We ran vdW-DF3-opt1 on Y2Co3Al [R-3m] and found that its electronic DOS in a window of about ±0.4 eV centered on the Fermi energy is 1.095 states/eV per atom.
When BaMn2PbGe [Cmcm] is calculated with HSE (remark: not the ground state), the electronic DOS in a window of about ±0.4 eV centered on the Fermi energy is 0.342 states/eV per atom, the spin polarization around the Fermi energy is -17.69 % and the largest atomic spin magnetic moment is 4.428 μ_B.